First-principles data

Task: estimate the r2SCAN result for the (1 1 1) surface plane of HfRu2Si (Fm-3m, cubic) (terminated by half a plane of Ru over Hf, from the bulk band edges).
Answer: electron affinity χ 3.1 eV

Q: What does HSE06 give for the (0 1 0) surface plane of ordered RuSe0.5S1.5 (P21, monoclinic) (terminated by SeS over 2 Ru, from the bulk band edges)?
A: The electron affinity χ is 4.3 eV.

Task: estimate the r2SCAN result for the (111) surface of ZrCoBi (F-43m) (ending in Bi over Co, from the bulk band edges).
Answer: electron affinity χ 3.7 eV

Q: What does r2SCAN give for the (0 1 1) surface plane of trizinc diarsenate (P21/c, monoclinic) (terminated by O (out of AsO) over Zn, O, As (out of AsO) and O, from the bulk band edges)?
A: The electron affinity χ is 5.0 eV.

Q: What does r2SCAN give for the (1 0 0) surface plane of AgBaSF (P4/nmm, tetragonal) (terminated by AgBaSF over AgBaSF, from the bulk band edges)?
A: The electron affinity χ is 2.4 eV.

Task: estimate the r2SCAN result for the (0 1 0) surface plane of K2NaCoC6N6 (P21/c, monoclinic) (terminated by N over CN and C, from the bulk band edges).
Answer: electron affinity χ 3.4 eV

Q: What does HSE06 give for the (01-15) surface plane of CuLuO2 (R-3m, rhombohedral) (terminated by half a plane of Cu over LuO2, from the bulk band edges)?
A: The electron affinity χ is 1.3 eV.

Task: estimate the r2SCAN result for the (101) surface of Cu2GaAlSe4 (I-4) (ending in Cu over Se, Cu, Se and Al, from the bulk band edges).
Answer: electron affinity χ 4.1 eV

Q: What does r2SCAN give for the (0 1 0) surface plane of GaCdCuS3 (Cm, monoclinic) (terminated by GaCdCuS3 over GaCdCuS3, from the bulk band edges)?
A: The electron affinity χ is 4.4 eV.

Q: What does r2SCAN give for the (11-20) surface of CuPt-ordered InGaP2 (R3m) (ending in InGaP2 over InGaP2, from the bulk band edges)?
A: The electron affinity χ is 4.2 eV.

Q: What does HSE06 give for the (11-20) surface plane of RuCoSrO6 (P312, trigonal) (terminated by half a plane of O over half a plane of O and O, from the bulk band edges)?
A: The electron affinity χ is 5.5 eV.

Task: estimate the HSE06 result for the (10-1) surface of Sr4Te3S (P2/c) (ending in Sr over Sr2Te3S, from the bulk band edges).
Answer: electron affinity χ 2.3 eV

Q: What does HSE06 give for the (1 0 0) surface plane of ordered Mg0.75Hg0.25S (P-43m, cubic) (terminated by Hg (out of MgHg) over 2 S, from the bulk band edges)?
A: The electron affinity χ is 3.9 eV.

Q: What does HSE06 give for the (1 0 1) surface plane of BiGaNi2Zr2 (I-42d, tetragonal) (terminated by Ni over ZrBi, Ni and ZrGa, from the bulk band edges)?
A: The electron affinity χ is 3.7 eV.

Q: What does r²SCAN+U+rVV10 give for the (110) surface of Tl2MnF5·H2O (Cmcm) (ending in half a plane of Tl over O, from the bulk band edges)?
A: The electron affinity χ is 4.2 eV.

Q: What does HSE06 give for the (001) surface of MgMn2O4 (I41/amd) (ending in half a plane of Mg over Mn2O4, from the bulk band edges)?
A: The electron affinity χ is 3.2 eV.

Task: estimate the r²SCAN+rVV10 result for the (10-10) surface plane of Sc7NiBr12 (R-3, rhombohedral) (terminated by Br over Br, Br, Sc, Br, Sc, Br, ScBr and NiSc, from the bulk band edges).
Answer: electron affinity χ 3.7 eV

Task: estimate the r2SCAN result for the (1 0 0) surface plane of cubic perovskite cesium strontium trifluoride (terminated by SrF2 over CsF, from the bulk band edges).
Answer: electron affinity χ -0.5 eV

Task: estimate the r²SCAN+U result for the (11-20) surface plane of Co-Cl boracite (Co3B7O13Cl) (R3c, rhombohedral) (terminated by half a plane of O over B (out of B2O2), O, half a plane of Co2O2, half a plane of B, half a plane of Co2O2, O, BO2 (out of B2O2), half a plane of O and 4 O, from the bulk band edges).
Answer: electron affinity χ 3.1 eV

Q: What does r²SCAN+rVV10 give for the (1 1 0) surface plane of ordered CdTe0.25Se0.75 (P-43m, cubic) (terminated by Cd2Se2 over Cd2TeSe, from the bulk band edges)?
A: The electron affinity χ is 4.9 eV.

Q: What does HSE06 give for the (1 1 2) surface plane of MnSrF4 (I41/a, tetragonal) (terminated by F over 2 F, from the bulk band edges)?
A: The electron affinity χ is 1.3 eV.

Task: estimate the r2SCAN result for the (21-34) surface plane of Bi6SeO12 (R-3, rhombohedral) (terminated by 2 O over 3 O, from the bulk band edges).
Answer: electron affinity χ 3.4 eV

Q: What does HSE06 give for the (33-1) surface of MgZn2Te3 (Cc) (ending in MgZn2Te3 over MgZn2Te3, from the bulk band edges)?
A: The electron affinity χ is 3.3 eV.

Task: estimate the r2SCAN result for the (01-11) surface plane of Sn2HfBa3O9 (P-3m1, trigonal) (terminated by Ba3O3 over HfSn2O6, from the bulk band edges).
Answer: electron affinity χ 0.7 eV